First-principles data

Within MACE-MPA-0 (machine-learned potential), rhombohedral Lu4ScGaAl2O12 (space group R3, rhombohedral) (remark: doubtful: the cell and its end members may not have kept one structure) is found to have a mixing enthalpy with respect to R3 Lu2GaAlO6 and R3 Lu2ScAlO6 of 2.164 meV per atom.